At the r²SCAN level, the (11-20) surface of BaPdNiGa [R3m] (6.4 Å film) shows an electronic density of states near the Fermi level (within about 0.2 eV) of 0.506 states/eV per atom.
According to GGA-PBEsol, a (110)-oriented MoIr2Al surface [P4/mmm] (4.0 Å thin film) has an electronic density of states near the Fermi level (within about 0.2 eV) of 0.941 states/eV per atom.
According to HSE12s, the (010) surface of V5Si [Cmmm] (12.2 Å film) has an electronic density of states near the Fermi level (within about 0.2 eV) of 0.628 states/eV per atom.
According to r²SCAN+rVV10, a (11-20)-oriented CoCu3In6 surface [P3m1] (4.5 Å thin film) (remark: doubtful) has an electronic density of states near the Fermi level (within about 0.2 eV) of 0.542 states/eV per atom.
According to vdW-DF2, a (100)-oriented Ca2ScCu9 surface [C2/m] (12.2 Å thin film) has an electronic density of states near the Fermi level (within about 0.2 eV) of 0.519 states/eV per atom.
At the HSE level, a (100)-oriented Mn3Ga2Al surface [Cmmm] (5.7 Å thin film) shows an electronic density of states near the Fermi level (within about 0.2 eV) of 0.288 states/eV per atom, a spin polarisation of the electronic states near the Fermi level of -4.15 % and a maximum local spin moment of 4.181 μB.
According to r²SCAN+SOC, a (101)-oriented WGe2 surface [I4/mmm] (12.3 Å thin film) has an electronic density of states near the Fermi level (within about 0.2 eV) of 0.379 states/eV per atom.
According to HSEsol, a (001) film of ZrMnGe (~14 Å thick, indexed on the ordered crystal's axes, outermost Zr replaced by Ti) has an electronic density of states near the Fermi level (within about 0.2 eV) of 0.318 states/eV per atom.
According to GGA-PBEsol, a (110) film of Ta5Nb4Pt (about 9 Å thick ({110} on the underlying cubic axes), with Hf for the outermost Nb) has an electronic density of states near the Fermi level (within about 0.2 eV) of 1.297 states/eV per atom.
At the HSE level, a (001)-oriented β-LiSn surface (17.1 Å thin film) shows an electronic density of states near the Fermi level (within about 0.2 eV) of 0.334 states/eV per atom.
At the v2-sregTM level, Ti4C2AsP [P-6m2] shows an electronic density of states near the Fermi level (within about 0.2 eV) of 0.638 states/eV per atom.
According to mBEEF, SrLa2 [P-3m1] has an electronic density of states near the Fermi level (within about 0.2 eV) of 1.401 states/eV per atom and an average Fermi velocity of 2.364 10⁵ m/s.